When KNaLiAs (Pmn2$_1$) is calculated with Boltzmann equation in the hybrid HSE06, the κ$_C$/(κ$_P$ + κ$_C$) at room temperature (phonon BTE, HSE06) is 17.53 %, the κ$_{ph}$ anisotropy ratio (max/min, 300 K, HSE06-BTE) is 1.60, the κ$_L$ along the lowest-κ direction at room temperature (HSE06, BTE) is 0.68 W/m-K, the phonon ⟨Γ/ω⟩ at room temperature (HSE06, BTE) is 5.26 % and the average lattice thermal conductivity at room temperature (HSE06) is 0.88 W/m-K.
We ran Boltzmann equation in the hybrid HSE06 on CaZr(AsO$_4$)$_2$ (I$\bar{4}$m2) and found that its κ$_C$/(κ$_P$ + κ$_C$) at room temperature (phonon BTE, HSE06) is 4.33 %, its κ$_{ph}$ anisotropy ratio (max/min, 300 K, HSE06-BTE) is 1.49, its κ$_L$ along the lowest-κ direction at room temperature (HSE06, BTE) is 7.29 W/m-K, its phonon ⟨Γ/ω⟩ at room temperature (HSE06, BTE) is 1.58 %, its direction-averaged lattice thermal conductivity κ$_{lat}$ at room temperature from the HSE06 phonon BTE is 8.49 W/m-K and its isotropically averaged κ$_{ph}$ for 20 nm grains at room temperature at the HSE06 level is 3.9 W/m-K.
We ran Boltzmann equation in the hybrid HSE06 on ScSeS (P$\bar{1}$) and found that its κ$_C$/(κ$_P$ + κ$_C$) at room temperature (phonon BTE, HSE06) is 6.49 %, its κ$_{ph}$ anisotropy ratio (max/min, 300 K, HSE06-BTE) is 1.62, its κ$_L$ along the lowest-κ direction at room temperature (HSE06, BTE) is 1.96 W/m-K, its phonon ⟨Γ/ω⟩ at room temperature (HSE06, BTE) is 2.75 % and its average lattice thermal conductivity at room temperature (HSE06) is 2.7 W/m-K.
We ran Boltzmann equation in the hybrid HSE06 on NaAuO$_2$ (I4$_1$/amd) and found that its κ$_C$/(κ$_P$ + κ$_C$) at room temperature (phonon BTE, HSE06) is 10.54 %, its ratio of the largest to the smallest principal lattice thermal conductivity at room temperature calculated with the HSE06 hybrid functional is 1.7, its κ$_L$ along the lowest-κ$_L$ direction (HSE06, 300 K) is 3.34 W/m-K, its mean fractional phonon linewidth ⟨Γ/ω⟩ at room temperature from HSE06 is 4.5 % and its direction-averaged lattice thermal conductivity κ$_{lat}$ at room temperature from the HSE06 phonon BTE is 4.15 W/m-K.
We ran Boltzmann equation in the hybrid HSE06 on Ca$_2$Sn$_3$O$_8$ (C2/m) and found that its κ$_C$/(κ$_P$ + κ$_C$) at room temperature (phonon BTE, HSE06) is 2.73 %, its κ$_{ph}$ anisotropy ratio (max/min, 300 K, HSE06-BTE) is 1.82, its κ$_L$ along the lowest-κ direction at room temperature (HSE06, BTE) is 6.95 W/m-K, its phonon ⟨Γ/ω⟩ at room temperature (HSE06, BTE) is 1.32 % and its average lattice thermal conductivity at room temperature (HSE06) is 10.2 W/m-K.
We ran Boltzmann equation in the hybrid HSE06 on monoclinic Cs2RbGaOS2 (P21/c) and found that its κ$_C$/(κ$_P$ + κ$_C$) at room temperature (phonon BTE, HSE06) is 44.90 %, its κ$_{ph}$ anisotropy ratio (max/min, 300 K, HSE06-BTE) is 1.28, its κ$_L$ along the lowest-κ direction at room temperature (HSE06, BTE) is 0.27 W/m-K, its phonon ⟨Γ/ω⟩ at room temperature (HSE06, BTE) is 7.08 % and its average lattice thermal conductivity at room temperature (HSE06) is 0.31 W/m-K.
We ran Boltzmann equation in the hybrid HSE06 on güggenite (Cu$_2$MgO$_3$) and found that its κ$_C$/(κ$_P$ + κ$_C$) at room temperature (phonon BTE, HSE06) is 2.08 % and its mean fractional phonon linewidth ⟨Γ/ω⟩ at room temperature from HSE06 is 1.7 %.
We ran Boltzmann equation in the hybrid HSE06 on ordered In$_{0.2}$Al$_{0.8}$N (Cc) and found that its κ$_C$/(κ$_P$ + κ$_C$) at room temperature (phonon BTE, HSE06) is 0.00 %, its κ$_{ph}$ anisotropy ratio (max/min, 300 K, HSE06-BTE) is 1.11, its κ$_L$ along the lowest-κ direction at room temperature (HSE06, BTE) is 66.90 W/m-K, its phonon ⟨Γ/ω⟩ at room temperature (HSE06, BTE) is 0.30 %, its direction-averaged lattice thermal conductivity κ$_{lat}$ at room temperature from the HSE06 phonon BTE is 69.99 W/m-K and its isotropically averaged κ$_{ph}$ for 20 nm grains at room temperature at the HSE06 level is 8.4 W/m-K.
When Hg$_2$Ga$_4$GeSiP$_8$ (P2) is calculated with Boltzmann equation in the hybrid HSE06, the κ$_C$/(κ$_P$ + κ$_C$) at room temperature (phonon BTE, HSE06) is 1.18 %, the κ$_{ph}$ anisotropy ratio (max/min, 300 K, HSE06-BTE) is 1.40, the κ$_L$ along the lowest-κ direction at room temperature (HSE06, BTE) is 6.83 W/m-K, the phonon ⟨Γ/ω⟩ at room temperature (HSE06, BTE) is 0.65 %, the direction-averaged lattice thermal conductivity κ$_{lat}$ at room temperature from the HSE06 phonon BTE is 8.50 W/m-K and the isotropically averaged κ$_{ph}$ for 50 nm grains at room temperature at the HSE06 level is 3 W/m-K.
When Ba2CuO3 (Immm) is calculated with Boltzmann equation in the hybrid HSE06, the κ$_C$/(κ$_P$ + κ$_C$) at room temperature (phonon BTE, HSE06) is 4.46 % and the mean fractional phonon linewidth ⟨Γ/ω⟩ at room temperature from HSE06 is 3.3 %.
When Cu$_2$ZnSnSeS$_3$ (P1) is calculated with Boltzmann equation in the hybrid HSE06, the κ$_C$/(κ$_P$ + κ$_C$) at room temperature (phonon BTE, HSE06) is 1.63 %, the κ$_{ph}$ anisotropy ratio (max/min, 300 K, HSE06-BTE) is 1.16, the κ$_L$ along the lowest-κ direction at room temperature (HSE06, BTE) is 6.58 W/m-K, the phonon ⟨Γ/ω⟩ at room temperature (HSE06, BTE) is 2.85 % and the average lattice thermal conductivity at room temperature (HSE06) is 7.1 W/m-K.
When Cs$_3$KHf$_2$O$_6$ (Pmc2$_1$) is calculated with Boltzmann equation in the hybrid HSE06, the κ$_C$/(κ$_P$ + κ$_C$) at room temperature (phonon BTE, HSE06) is 33.00 %, the κ$_{ph}$ anisotropy ratio (max/min, 300 K, HSE06-BTE) is 3.52, the κ$_L$ along the lowest-κ direction at room temperature (HSE06, BTE) is 0.42 W/m-K, the phonon ⟨Γ/ω⟩ at room temperature (HSE06, BTE) is 6.80 % and the average lattice thermal conductivity at room temperature (HSE06) is 0.82 W/m-K.
When MgNi$_3$O$_4$ (P4/mmm) is calculated with Boltzmann equation in the hybrid HSE06, the κ$_C$/(κ$_P$ + κ$_C$) at room temperature (phonon BTE, HSE06) is 1.28 % and the phonon ⟨Γ/ω⟩ at room temperature (HSE06, BTE) is 1.34 %.
When SnB$_4$S$_7$ (Pmn2$_1$) is calculated with Boltzmann equation in the hybrid HSE06, the κ$_C$/(κ$_P$ + κ$_C$) at room temperature (phonon BTE, HSE06) is 5.61 %, the κ$_{ph}$ anisotropy ratio (max/min, 300 K, HSE06-BTE) is 1.70, the κ$_L$ along the lowest-κ direction at room temperature (HSE06, BTE) is 3.30 W/m-K, the phonon ⟨Γ/ω⟩ at room temperature (HSE06, BTE) is 1.13 % and the average lattice thermal conductivity at room temperature (HSE06) is 4.8 W/m-K.
When AgGa2Si2AsP4 (C2) is calculated with Boltzmann equation in the hybrid HSE06, the κ$_C$/(κ$_P$ + κ$_C$) at room temperature (phonon BTE, HSE06) is 1.11 %, the κ$_{ph}$ anisotropy ratio (max/min, 300 K, HSE06-BTE) is 1.07, the κ$_L$ along the lowest-κ direction at room temperature (HSE06, BTE) is 11.78 W/m-K, the phonon ⟨Γ/ω⟩ at room temperature (HSE06, BTE) is 0.67 %, the direction-averaged lattice thermal conductivity κ$_{lat}$ at room temperature from the HSE06 phonon BTE is 12.07 W/m-K and the isotropically averaged κ$_{ph}$ for 50 nm grains at room temperature at the HSE06 level is 2.8 W/m-K.
When Hg$_2$GeSiP$_4$ (I$\bar{4}$) is calculated with Boltzmann equation in the hybrid HSE06, the κ$_C$/(κ$_P$ + κ$_C$) at room temperature (phonon BTE, HSE06) is 1.48 %, the κ$_{ph}$ anisotropy ratio (max/min, 300 K, HSE06-BTE) is 1.24, the κ$_L$ along the lowest-κ direction at room temperature (HSE06, BTE) is 3.14 W/m-K, the phonon ⟨Γ/ω⟩ at room temperature (HSE06, BTE) is 1.04 % and the average lattice thermal conductivity at room temperature (HSE06) is 3.6 W/m-K.
We ran Boltzmann equation in the hybrid HSE06 on ZnAl$_2$GeN$_4$ (I$\bar{4}$2m) and found that its κ$_C$/(κ$_P$ + κ$_C$) at room temperature (phonon BTE, HSE06) is 0.20 %, its κ$_{ph}$ anisotropy ratio (max/min, 300 K, HSE06-BTE) is 1.11, its κ$_L$ along the lowest-κ$_L$ direction (HSE06, 300 K) is 75.0 W/m-K, its phonon ⟨Γ/ω⟩ at room temperature (HSE06, BTE) is 0.43 % and its direction-averaged lattice thermal conductivity κ$_{lat}$ at room temperature from the HSE06 phonon BTE is 80.77 W/m-K.
When SrCrF$_4$ (I4/mcm) is calculated with Boltzmann equation in the hybrid HSE06, the κ$_C$/(κ$_P$ + κ$_C$) at room temperature (phonon BTE, HSE06) is 9.03 % and the phonon ⟨Γ/ω⟩ at room temperature (HSE06, BTE) is 3.35 %.
We ran Boltzmann equation in the hybrid HSE06 on HfSnO4 (Pc) and found that its κ$_C$/(κ$_P$ + κ$_C$) at room temperature (phonon BTE, HSE06) is 4.30 %, its κ$_{ph}$ anisotropy ratio (max/min, 300 K, HSE06-BTE) is 1.72, its κ$_L$ along the lowest-κ direction at room temperature (HSE06, BTE) is 4.96 W/m-K, its phonon ⟨Γ/ω⟩ at room temperature (HSE06, BTE) is 1.57 %, its direction-averaged lattice thermal conductivity κ$_{lat}$ at room temperature from the HSE06 phonon BTE is 7.05 W/m-K and its isotropically averaged κ$_{ph}$ for 20 nm grains at room temperature at the HSE06 level is 3.1 W/m-K.
When AgCuIn$_2$S$_4$ (I$\bar{4}$) is calculated with Boltzmann equation in the hybrid HSE06, the κ$_C$/(κ$_P$ + κ$_C$) at room temperature (phonon BTE, HSE06) is 3.45 %, the κ$_{ph}$ anisotropy ratio (max/min, 300 K, HSE06-BTE) is 1.05, the κ$_L$ along the lowest-κ direction at room temperature (HSE06, BTE) is 3.12 W/m-K, the phonon ⟨Γ/ω⟩ at room temperature (HSE06, BTE) is 2.47 % and the average lattice thermal conductivity at room temperature (HSE06) is 3.2 W/m-K.
We ran Boltzmann equation in the hybrid HSE06 on CaGe2O5 (Pbam) and found that its κ$_C$/(κ$_P$ + κ$_C$) at room temperature (phonon BTE, HSE06) is 6.28 %, its κ$_{ph}$ anisotropy ratio (max/min, 300 K, HSE06-BTE) is 1.52, its κ$_L$ along the lowest-κ direction at room temperature (HSE06, BTE) is 7.18 W/m-K, its phonon ⟨Γ/ω⟩ at room temperature (HSE06, BTE) is 1.33 % and its average lattice thermal conductivity at room temperature (HSE06) is 9.6 W/m-K.
When β-Sr2SiO4 (P21/c) is calculated with Boltzmann equation in the hybrid HSE06, the κ$_C$/(κ$_P$ + κ$_C$) at room temperature (phonon BTE, HSE06) is 25.93 %, the κ$_{ph}$ anisotropy ratio (max/min, 300 K, HSE06-BTE) is 1.46, the κ$_L$ along the lowest-κ direction at room temperature (HSE06, BTE) is 1.41 W/m-K, the phonon ⟨Γ/ω⟩ at room temperature (HSE06, BTE) is 3.53 % and the average lattice thermal conductivity at room temperature (HSE06) is 1.7 W/m-K.
In the lab, HfO2 (monoclinic, P21/c) shows a thermal conductivity of 1.67 W/(m K) (311 K). We ran Boltzmann equation in the hybrid HSE06 on cotunnite HfO$_2$ and found that its κ$_C$/(κ$_P$ + κ$_C$) at room temperature (phonon BTE, HSE06) is 6.82 %, its κ$_{ph}$ anisotropy ratio (max/min, 300 K, HSE06-BTE) is 1.43, its κ$_L$ along the lowest-κ direction at room temperature (HSE06, BTE) is 5.70 W/m-K, its phonon ⟨Γ/ω⟩ at room temperature (HSE06, BTE) is 2.32 %, its direction-averaged lattice thermal conductivity κ$_{lat}$ at room temperature from the HSE06 phonon BTE is 7.04 W/m-K and its isotropically averaged κ$_{ph}$ for 20 nm grains at room temperature at the HSE06 level is 4.3 W/m-K.
We ran Boltzmann equation in the hybrid HSE06 on Sr2PbO4-type Mn$_2$GeO$_4$ and found that its κ$_C$/(κ$_P$ + κ$_C$) at room temperature (phonon BTE, HSE06) is 7.00 % and its phonon ⟨Γ/ω⟩ at room temperature (HSE06, BTE) is 2.50 %.